DFT results

MACE-MPA-0 (machine-learned potential) predicts that V5Cr4Zn [P4/mmm] (remark: without LO-TO splitting) has a highest Γ-point phonon frequency of 313 cm-1.
PET-MAD-S 1.6 (machine-learned potential) gives Ba2PtCu [R3m, No. 160] (remark: without LO-TO splitting) a highest Γ-point phonon frequency of 158 cm-1.
PBEsol gives Rh2AgSn2 [P4/mbm, No. 127] (remark: without LO-TO splitting) a highest Γ-point phonon frequency of 252 cm-1.
CHGNet 0.3.0 (machine-learned potential) predicts that MgSc2MnO6 [R-3, No. 148] (remark: without LO-TO splitting) has a highest Γ-point phonon frequency of 563 cm-1.